Formula	Case	Theory	Remark	C 1s core-electron binding energy shift (ΔCEBE) from C bonded to 3 H and O in an isolated Hf(OMe)4 molecule [eV]
α-cristobalite SiO2(101) surface with 4.9 single silanol groups per nm²	C atom (bonded to 3 H and O; one of 4 alike) of intact adsorbed Hf(OMe)4, coverage 0.61 × 10¹⁴ cm⁻²	HSE06 ΔSCF on r²SCAN+rVV10 geometries	not checked against measurements	-0.59